DD-RSH-CAM run on ordered GeSe0.75S0.25 (space group #2), point defect Pb_Ge, ordered alloy, Wyckoff position 2i with 1 S and 2 Se neighbors at an average distance of 2.53 Å finished: r_min(Pb–S), charge state q = 0 = 2.76 Å, displacement of Pb from the lattice site in charge state 0 = 0.27 Å